First-principles data

- hydroxylated α-cristobalite SiO2(101) (single silanols, 4.9 OH/nm²), reaction O-Ti(OtBu)3* + H2O → O-Ti(OH)(OtBu)2* + tBuOH (co-reactant's ligand exchange; following O-H* + Ti(OtBu)4 → O-Ti(OtBu)3* + tBuOH; the grafted Ti is bonded to one O of the surface), simulation box cross-sectional area: 1.63 nm2: r2SCAN+rVV10 (remark: so low a frequency is only rough) TS imaginary frequency (lower bound) 155 cm-1
- bare m-HfO2(-111), reaction SiMe3(NHSiMe3) → SiMe3* + NHSiMe3* (dissociative adsorption), simulation box cross-sectional area: 1.31 nm2: r2SCAN+rVV10 (remark: so low a frequency is only rough) TS imaginary frequency (lower bound) 55 cm-1
- bare GaAs(110), etch step (*As)2(*AsH)GaCl → the surface without it + GaCl(g) (GaCl leaving; once the site has reacted with 1 HCl), 1.35 nm² cell: r2SCAN+rVV10 (remark: a structure isn't fully relaxed; it's only for a move to another site; the saddle may be that of another motion; so low a frequency is only rough) TS imaginary frequency (lower bound) 131 cm-1
- hydroxylated α-Al2O3(0001) with 15.3 bridging OH/nm², reaction O-AlMe(OiPr)* + H2O2 → O-Al(OMe)(OiPr)* + H2O (oxidant's insertion; following O-H* + AlMe2(OiPr) → O-AlMe(OiPr)* + CH4; the grafted Al is bonded to one O and one OH of the surface), slab model with a 1.37 nm² lateral cell: r2SCAN+rVV10 lower bound on the TS imaginary frequency 265 cm-1
- TiO2(101) (anatase), bare, reaction TiCl4 → TiCl3* + Cl* (dissociative adsorption), simulation box cross-sectional area: 1.16 nm2: r2SCAN+rVV10 (remark: so low a frequency is only rough) TS imaginary frequency (lower bound) 109 cm-1
- (100)-oriented Si0.5Ge0.5 with a 2×1 surface whose dimer atoms each carry one H, etch step (*Ge)SiH3 + *Ge-H → *Ge + *Ge + SiH4(g) (SiH4 leaving, with a neighbour's H; once the site has reacted with 2 H2), surface Si with pre-reaction bonds to H of 1.48, 1.48 and 1.49 Å and to Ge of 2.39 Å, of which the 2.39 Å one breaks, lateral cell area 1.22 nm²: r2SCAN+rVV10 (remark: one random arrangement of the alloy; so low a frequency is only rough) TS imaginary frequency (lower bound) 175 cm-1
- amorphous Si2N2O surface bearing 1.7 NH2 groups, 3.4 OH groups and 3.4 NH groups per square nanometer, etch step (*O)2Si(OH)2 + H2O(g) + H2O(g) → (*O)Si(OH)3 + *OH + H2O(g) (H2O breaking the Si-O back bond, with a second H2O as the proton's relay; once the site has reacted with 1 H2O), initial coordination shell of the reacting Si: 4 O at 1.61, 1.62, 1.64 and 1.65 Å, scissile bond 1.65 Å, supercell area 1.18 nm²: r2SCAN+rVV10 (remark: one patch of a glass that a learned potential made; one site of one small amorphous model; the reference surface relaxed to a lower form; the surface is metastable, as it has a lower form; so low a frequency is only rough) TS imaginary frequency (lower bound) 95 cm-1
- fluorinated bixbyite In2O3(111), with 10.1 F per nm², etch step *InF4 + HCl(g) → *InF4-Cl + H (on 1 F) (HCl splitting its H-Cl bond), simulation box with 1.78 nm² in-plane area: r2SCAN+rVV10 (remark: the surface has many forms, and lower ones may exist; so low a frequency is only rough) TS imaginary frequency (lower bound) 89 cm-1
- H-covered Si(110) with one adatom bound to each topmost Si, etch step Br2(g) → Br (held as an anion, near the surface but with no covalent bond to it) + Br (on the site's own Si and its neighbour Si), with the surface's Si-Si (the named bond) parted (the first reaction of Br2 near the Si-Si chain bond of (*Si)(*SiH)SiBr2; once the site has reacted with 1 HBr), simulation box with 1.25 nm² in-plane area: r2SCAN+rVV10 (remark: so low a frequency is only rough) TS imaginary frequency (lower bound) 73 cm-1
- pristine rutile GeO2(110), etch step Br2(g) → Br (on 1 Ge) + Br (on 1 O) (Br2 breaking its Br-Br bond), simulation box with 1.07 nm² in-plane area: r2SCAN+rVV10 (remark: may be too low, as electrons may enter the slab's coarsely sampled conduction band; sensitive to the slab's thickness; so low a frequency is only rough) TS imaginary frequency (lower bound) 98 cm-1
- hydroxylated wurtzite ZnO(0001), with 5.6 bridging OH per nm², reaction O-H* + O-ZnCl* → (O)2Zn* + HCl (later ligand exchange; following O-H* + ZnCl2 → O-ZnCl* + HCl; the grafted Zn is bonded to one O and one OH of the surface), simulation box cross-sectional area: 1.08 nm2: r2SCAN+rVV10 (remark: the polar slab has an unscreened field; the saddle may be that of another motion; so low a frequency is only rough) TS imaginary frequency (lower bound) 133 cm-1